At the PBEsol level, a single Cu adatom on one layer of pseudomorphic Au on Ru(0001) (remark: the same calculation in r2SCAN+rVV10 missed its lab check on metal adatoms; the added element's arrangement is assumed) shows an adatom adsorption energy, E_ads = E(slab+atom) − E(slab) − E(atom) of -2.782 eV. According to RPBE, a lone Mo adatom on the Co-alloyed W(110) surface, with Co in 25% of top-layer sites (remark: the same calculation in r2SCAN+rVV10 missed its lab check on metal adatoms; the added element's arrangement is assumed) has an adatom adsorption energy, E_ads = E(slab+atom) − E(slab) − E(atom) of -5.147 eV. At the r²SCAN+rVV10 level, a single Cu adatom on Cu(100) with a 3:1 Cu:Ag mixed surface layer (remark: this method missed its lab check on metal adatoms; the added element's arrangement is assumed) shows an adatom adsorption energy, E_ads = E(slab+atom) − E(slab) − E(atom) of -3.273 eV. According to PBEsol, a single Mo adatom on Mo(110) with a 3:1 Mo:Ti mixed surface layer (remark: the same calculation in r2SCAN+rVV10 missed its lab check on metal adatoms; the added element's arrangement is assumed) has an adatom adsorption energy, E_ads = E(slab+atom) − E(slab) − E(atom) of -5.873 eV. According to PBEsol, a single Ag atom adsorbed on the H-passivated Si(100)-2×1 surface with one H per dimer atom (remark: the same calculation in r2SCAN+rVV10 missed its lab check on metal adatoms; it lies within the top layers, so is no ordinary adatom) has an adatom adsorption energy, E_ads = E(slab+atom) − E(slab) − E(atom) of -1.508 eV. According to RPBE, Mo/Pt(2 ML)/Ir(111) (single adatom, pseudomorphic film) (remark: the same calculation in r2SCAN+rVV10 missed its lab check on metal adatoms; functionals disagree on its spin; the added element's arrangement is assumed) has an adatom adsorption energy, E_ads = E(slab+atom) − E(slab) − E(atom) of -3.400 eV. At the RPBE level, a single Ru atom adsorbed on Ta(110) (remark: the same calculation in r2SCAN+rVV10 missed its lab check on metal adatoms) shows an adatom adsorption energy, E_ads = E(slab+atom) − E(slab) − E(atom) of -6.422 eV. According to r²SCAN+rVV10, a single Ta adatom on TiN(111), with a full layer of O in the places of the next N (remark: this method missed its lab check on metal adatoms; an idealized termination) has an adatom adsorption energy, E_ads = E(slab+atom) − E(slab) − E(atom) of -5.827 eV.